Computed values

At the r2SCAN+U level, NaTiSi2O6 [P-1] shows a density of 3.35 g/cm³ and an energy above competing phases of -59 meV/atom. According to DFT-r2SCAN, NaHgSb [P6$_{3}$/mmc, hexagonal] has a density of 6.52 g/cm³, a cohesive energy of 1.67 eV/atom and a states at Fermi level of 0.035 per eV per atom. According to r2SCAN+U+rVV10, MoS$_{2}$Cl$_{3}$ [P-1, triclinic] has a density of 3.25 g/cm³ and an energy above competing phases of 225 meV/atom. According to r2SCAN+rVV10, ThCr2Si2-type SrPd$_{2}$Sb$_{2}$ has a density of 7.71 g/cm³, an energy above competing phases of 15 meV/atom, a cohesive energy of 4.10 eV/atom and a states at Fermi level of 0.35 per eV per atom. According to DFT-PBE, Zr$_{6}$FeGa$_{2}$ [P-62m, hexagonal] has a density of 6.89 g/cm³, an energy above competing phases of -12 meV/atom, a cohesive energy of 5.64 eV/atom and a states at Fermi level of 1.14 per eV per atom. At the DFT-r2SCAN level, NaMnTe$_{2}$ [Pc, monoclinic] shows a density of 4.48 g/cm³, an energy above competing phases of 166 meV/atom, a cohesive energy of 2.80 eV/atom and a states at Fermi level of 0.18 per eV per atom. When NaMnTe2 (P3m1) is measured, the density is 4.068 g/cm³ (single crystal, X-ray density, single-crystal X-ray diffraction). According to r2SCAN+rVV10, double perovskite La$_{2}$NiPtO$_{6}$ has a density of 8.47 g/cm³, an energy above competing phases of -16 meV/atom and a cohesive energy of 6.10 eV/atom. According to r2SCAN+U, MnFeO(AsO4) [C2/c] has a density of 4.49 g/cm³ and an energy above competing phases of 43 meV/atom.